## Mg2ZrNb3N6 in C2/m
DFT (r2SCAN) results
visible light transmission (VLT) through a 10 nm film: 45 %

## YSe2S in Cmcm
r²SCAN+rVV10 results
visible light transmission (VLT) through a 10 nm film: 53 %

## Ba2RhBiN in P4/mmm
r²SCAN+rVV10 results
visible light transmission (VLT) through a 10 nm film: 47 %

## Sr2Au2Pb in Cmmm
DFT (r2SCAN) results
visible light transmission (VLT) through a 10 nm film: 46 %

## BaSnSb in P-6m2
r²SCAN+rVV10 results
visible light transmission (VLT) through a 10 nm film: 38 %

## Li2PtP in R3m
DFT (r2SCAN) results
visible light transmission (VLT) through a 10 nm film: 49 %

## ScAsS in P4/nmm
DFT (r2SCAN) results
visible light transmission (VLT) through a 10 nm film: 31 %

## LaAg2As2 in I4/mmm
DFT (r2SCAN) results
visible light transmission (VLT) through a 10 nm film: 25 %

## Sr2NiPdP2 in P-6m2
DFT (r2SCAN) results
visible light transmission (VLT) through a 10 nm film: 46 %

## AuS in C2/c
DFT (r2SCAN) results
visible light transmission (VLT) through a 10 nm film: 45 %

## MgPt4In3 in I4/mmm
DFT (r2SCAN) results
visible light transmission (VLT) through a 10 nm film: 37 %

## NaClF5 in Cmcm
DFT (r2SCAN) results
visible light transmission (VLT) through a 10 nm film: 88 %